r²SCAN ΔSCF on r²SCAN+rVV10 geometries gives a surface O atom (bonded to H, and to Si of the adsorbate; accepting an H bond from O, donating an H bond to O; 0.3 Å above the adsorbate-free surface's top heavy atom) beside reacted SiH2Cl2 (split into ClH3OSi (with OH from the slab, with no bond to the surface) and Cl (on Al)) on hydroxylated α-Al<sub>2</sub>O<sub>3</sub>(0001) surface with 5.1 terminal and 5.1 bridging OH groups per nm² (coverage 0.73 per nm²) (remark: its lab check passed, but had no case like this; other products may be lower) a core-level O 1s binding energy (from the vacuum level of the adsorbate-free surface, calibrated to one measured line) of 537.62 eV, a core-level O 1s binding-energy shift (relative to the substrate's own line) of 1.09 eV, an initial-state part of the O 1s shift (relative to the substrate's own line) of 0.54 eV and a final-state (screening) part of the O 1s shift (relative to the substrate's own line) of 0.55 eV.

r²SCAN ΔSCF on r²SCAN+rVV10 geometries gives a surface O atom (bonded to H and Si, and to Ta of the adsorbate; donating an H bond to O; 0.1 Å below the adsorbate-free surface's top heavy atom) beside the adsorbed product of the step O-TaCl4* + NH3 → O-TaCl3(NH2)* + HCl (earlier: TaCl5 binds at O-H and loses Cl as HCl) on α-cristobalite SiO<sub>2</sub>(101) with 4.9 Q³ silanols/nm² (coverage 0.61 per nm²) (remark: its lab check passed, but had no case like this; the product may have lower forms) a core-level O 1s binding energy (from the vacuum level of the adsorbate-free surface, calibrated to one measured line) of 539.21 eV, a core-level O 1s binding-energy shift (relative to the substrate's own line) of 1.24 eV, an initial-state part of the O 1s shift (relative to the substrate's own line) of 1.22 eV and a final-state (screening) part of the O 1s shift (relative to the substrate's own line) of 0.02 eV.

r²SCAN ΔSCF on r²SCAN+rVV10 geometries gives a surface O atom (bonded to 3 Ir, and to Mo of the adsorbate; 0.1 Å below the adsorbate-free surface's top heavy atom) beside intact adsorbed MoOCl4 on (111) surface of iridium with 25% of its fcc hollows occupied by oxygen in a 2×2 superstructure (coverage 0.98 per nm²) (remark: its lab check passed, but had no case like this; at best metastable, as a reacted form is lower) a core-level O 1s binding energy (from the Fermi level, calibrated to one measured line) of 531.03 eV.

HSE06 ΔSCF on r²SCAN+rVV10 geometries predicts that a surface O atom (bonded to 3 Hf, and to S of the adsorbate; 0.7 Å below the adsorbate-free surface's top heavy atom) beside intact adsorbed SOCl2 on hydroxylated monoclinic HfO2(-111), with 2.3 terminal OH and 2.3 bridging OH per nm² (coverage 0.76 per nm²) (remark: its lab check passed, but had no case like this; partly dissociated, with a bond stretched by over 18%; at best metastable, as a reacted form is lower) has a core-level O 1s binding energy (from the vacuum level of the adsorbate-free surface, calibrated to one measured line) of 537.12 eV and a core-level O 1s binding-energy shift (relative to the substrate's own line) of 1.93 eV.

HSE06 ΔSCF on r²SCAN+rVV10 geometries predicts that a surface O atom (bonded to H and 2 Zr; donating an H bond to S; 0.1 Å above the adsorbate-free surface's top heavy atom) beside reacted BuSH (split into C4H9S (on Zr) and H (on O)) on bare monoclinic ZrO2(-111) (coverage 0.75 per nm²) (remark: its lab check passed, but had no case like this; other products may be lower) has a core-level O 1s binding energy (from the vacuum level of the adsorbate-free surface, calibrated to one measured line) of 536.45 eV and a core-level O 1s binding-energy shift (relative to the substrate's own line) of 1.27 eV.

HSE06 ΔSCF on r²SCAN+rVV10 geometries gives a surface O atom (bonded to In, and to C of the adsorbate; 1.0 Å above the adsorbate-free surface's top heavy atom) beside intact adsorbed HCOOH on bare bixbyite In2O3(111) (coverage 0.56 per nm²) (remark: at best metastable, as a reacted form is lower; a bond of the surface opens) a core-level O 1s binding energy (from the vacuum level of the adsorbate-free surface, calibrated to one measured line) of 535.40 eV and a core-level O 1s binding-energy shift (relative to the substrate's own line) of 0.50 eV.

HSE06 ΔSCF on r²SCAN+rVV10 geometries gives a surface O atom (bonded to 2 Ti, and to Si of the adsorbate; level with the adsorbate-free surface's top heavy atom; one of 2 alike) beside the adsorbed product of the step SiH3* → SiH2* + H* (earlier: SiH3(NiPr2) dissociates at its bond to NiPr2) on clean anatase TiO<sub>2</sub>(101) surface (coverage 0.86 per nm²) (remark: its lab check passed, but had no case like this; the product may have lower forms) a core-level O 1s binding energy (from the vacuum level of the adsorbate-free surface, calibrated to one measured line) of 536.54 eV and a core-level O 1s binding-energy shift (relative to the substrate's own line) of 0.89 eV.

HSE06 ΔSCF on r²SCAN+rVV10 geometries gives an O atom (bonded to H and C; donating an H bond to O) of intact adsorbed acetylacetone (enol) on fluorinated wurtzite ZnO(10-10) (F coverage 11.9 nm⁻²) (coverage 0.75 per nm²) (remark: its lab check passed, but had no case like this; the surface is metastable, as it has a lower form; at best metastable, as a reacted form is lower; a bond of the surface opens) a core-level O 1s binding energy (from the vacuum level of the adsorbate-free surface, calibrated to one measured line) of 540.21 eV and a core-level O 1s binding-energy shift (relative to the substrate's own line) of 2.96 eV.